Simulation summary

Compound, System, Functional, Remark, Result
"SiH2(SiH3)–Br + HF reaction in water (Si–Br cleavage, cluster model of Si following a halogen etch)", "3 added explicit waters, c(etchant) = 1 mol/L, along the associative path", ωB97M-V/SMD//B3LYP-D4, "this method missed its lab check; no saddle was found, so a constrained structure stands in for it", Gibbs free energy of TS2 (Si–Br bond cleavage) relative to the separated reactants at 25 °C 28.7 kJ/mol
"aqueous cleavage of the Si-O bond of SiF-O at a corner of the cube Si8O12, whose other corners bear H (a cluster model of SiO2) by water", "neat H₂O, associative path, 3 added explicit H₂O", ωB97M-V/C-PCM//B3LYP-D4, "this method missed its lab check; in ωB97M-V/SMD it lies below a neighboring minimum, so is no barrier from that side", "ΔG‡(TS2, H transfer) measured from the separated reactants at 25 °C 34.8 kJ/mol"
aqueous-phase hydrolysis of the Ga-As linkage by water in the Ga(OH)2(H2O)-AsH2 cluster representing GaAs, "hydrolysis pathway, in pure water, 6 extra water molecules treated explicitly", PBE0-D3(BJ)/SMD//B3LYP-D4, "this method missed its lab check; in ωB97M-V/SMD it lies below a neighboring minimum, so is no barrier from that side; includes the metal's uptake of water; the metal may hold too few waters", Gibbs free energy of TS2 (Ga–As bond cleavage) relative to the separated reactants at 25 °C 7.0 kJ/mol
rupture of the Si–O bond of the HSQ model compound SiH2(OH)–OSiH3 by the combined action of HF and H3O⁺ in aqueous media, "associative mechanism, 3 additional explicit waters, preformed etchant complex at 1 mol/L", PBE0-D3(BJ)/SMD//B3LYP-D4, "this method missed its lab check; in ωB97M-V/SMD it lies below a neighboring minimum, so is no barrier from that side", "ΔG‡(TS2, H transfer) measured from the separated reactants at 25 °C 39.3 kJ/mol; Gibbs free energy of TS3 (H transfer) relative to the separated reactants at 25 °C 43.1 kJ/mol; Gibbs free energy of the fourth transition state (Si-O bond cleavage) relative to the separated reactants at 25 °C 29.5 kJ/mol"
Si-Ge bond breaking by HF(aq) in SiGe modeled as a Si(GeH3)3-GeH3 cluster, "3 added explicit waters, c(etchant) = 1 mol/L, along the associative path", PBE0-D3(BJ)/SMD//B3LYP-D4, "this method missed its lab check; no saddle was found, so a constrained structure stands in for it", Gibbs free energy of TS2 (Si–Ge bond cleavage) relative to the separated reactants at 25 °C 131.9 kJ/mol
aqueous cleavage of the Si-O bond of Si(OH)2-O in the ring Si(OH)2O(SiH2O)4 (a cluster model of SiO2) by water, "neat H₂O, associative path, 3 added explicit H₂O", PBE0-D3(BJ)/SMD//B3LYP-D4, "this method missed its lab check; in ωB97M-V/SMD it lies below a neighboring minimum, so is no barrier from that side", "G(TS2, 2 H transfers) − G(separated reactants) at 25 °C 70.3 kJ/mol; Gibbs free energy of TS3 (H transfer) relative to the separated reactants at 25 °C 71.1 kJ/mol; Gibbs free energy of the fourth transition state (Si-O bond cleavage) relative to the separated reactants at 25 °C 72.8 kJ/mol"
aqueous-phase oxidation of Ga(OH)2(H2O)-SbH2 (a model cluster for GaSb) with H2O2 at the Ga-Sb bond, "reactants plus 3 explicit H2O, etchant conc. 1 M, multistep oxidative route", ωB97M-V/C-PCM//B3LYP-D4, "this method missed its lab check; probably too high, as this functional overestimates saddles with a long O-O bond; includes the metal's uptake of water; the metal may hold too few waters", "Gibbs energy of the second transition state relative to the separated reactants (Ga-O forms, Sb-O forms, Ga-Sb breaks and O-O breaks, 25 °C) 105.6 kJ/mol"
the aqueous cleavage of the Si-O bond of Si(OSiH3)F2-OSiH3 (a cluster model of SiO2) by HF with H3PO4, "3 further explicit waters, etchant at 1 mol/L, its parts already together, associative path", ωB97M-V/C-PCM//B3LYP-D4, "this method missed its lab check; in ωB97M-V/SMD it lies below a neighboring minimum, so is no barrier from that side", "ΔG‡(TS2, H transfer) measured from the separated reactants at 25 °C 44.4 kJ/mol"